Simulation summary

C12H12Br3N2Sb (P-1) by r²SCAN+rVV10 => bulk-to-shear modulus ratio 2.53, longitudinal wave speed cL 3.13 km s⁻¹, shear-wave speed cs 1.59 km s⁻¹, mean sound velocity vm 1.78 km s⁻¹, Debye temperature 228 K, κL,min 0.65 W/m·K
Fe3Pt (R-3m) by r2SCAN => resistivity × MFP, worst axis 10.8 ×10⁻¹⁶ Ω m², degree of spin polarization of the current 55 %
strontium monogermanide (SrGe) (Pnma) by r2SCAN => germanium 4s occupation number per atom 1.6, Ge 4s-band center vs. EF (occupied states) -8.48 eV, germanium 4p occupation number per atom 3.5, Ge 4p-band center vs. EF (occupied states) -2.36 eV
Ca6In5Bi (Cmmm) by r2SCAN => atomic volume 28.8 Å³/atom
Ti2NbAuC (P4/mmm) by r2SCAN => mean atomic spin moment of titanium including its induced spin density 0.30 μ_B, mean atomic spin moment of niobium including its induced spin density 0.38 μ_B
Eu6ReO12 (R-3) by r2SCAN => average Bader volume per Eu atom 15.7 Å³, average Bader volume per Re atom 8.8 Å³, average Bader volume per O atom 14.4 Å³
RbGaBr3 (P2_1/c) by r²SCAN+rVV10 shifted to the HSE06 gap => long-wavelength refractive index 1.80, ε_inf 3.23, refractive index at 589 nm 1.84, long-wavelength birefringence 0.016, birefringence (λ = 589 nm) 0.014, constringence 24
As2Te2S (P-1) by r²SCAN+rVV10 => modulus of rigidity (G) 9.2 GPa, Young modulus 23.8 GPa, Poisson ratio 0.29, ρ 4.91 g/cm³, bulk modulus B 17.5 GPa, universal anisotropy index A^U 2.8
Sr3CaP3 (P2_13) by r²SCAN+rVV10 => bulk modulus K 46 GPa
CdTiTeO6 (P-31c) by r²SCAN shifted to the HSE06 gap => ordinary index no at 589 nm (E ⊥ c) 2.14, refractive index nc at 589 nm 2.00
CaU3P4 (Cmmm) by r2SCAN => average interband dielectric loss factor ε″ over the 800–2500 nm band 13
Nb5W4Mn (P4/mmm) by r2SCAN => average Bader volume per Nb atom 14.7 Å³, average Bader volume per W atom 19.3 Å³, average Bader volume per Mn atom 15.0 Å³
YVW2O8 (P2/c) by r²SCAN+U => magnitude of the V spin magnetic moment with spin-orbit coupling 1.61 μ_B, magnitude of the W spin magnetic moment with spin-orbit coupling 0.41 μ_B, net spin moment with SOC 3.96 μB per formula unit
Ir2Cd3H12 (P1) by r2SCAN => hole eff. mass (7° from a) 0.37 mₑ, hole mass along an axis tilted 10° from [1−1−1] 0.81 mₑ, effective hole mass at 32 degrees from the direction perpendicular to the a–c plane 3.3 mₑ
SrCa2Sc6O12 (P-3) by r2SCAN => band gap Eg neglecting spin-orbit coupling (r2SCAN) 3.52 eV
ScAuSi (P63mc) by r2SCAN => modulus of rigidity (G) 63.9 GPa, Young modulus 163 GPa, Poisson ratio 0.28, ρ 8.40 g/cm³, bulk modulus B 120 GPa, universal anisotropy index A^U 0.19